Computed values

With optB88-vdW//rev-vdW-DF2, we obtain for the reaction Ru(CH2CHCHCH2)(CO)3(g) + 11/2 O2(g) → Ru(s) + 7 CO2(g) + 3 H2(g) (remark: this method missed its lab check, putting depositions too far uphill) an electronic contribution to the reaction energy of -23.05 eV, a Gibbs free energy of reaction at 200 °C and 1 bar partial pressure of each gas of -25.06 eV, a Gibbs free energy of reaction at 300 °C and 1 bar partial pressure of each gas of -25.40 eV and a Gibbs free energy of reaction at 400 °C and 1 bar partial pressure of each gas of -25.76 eV.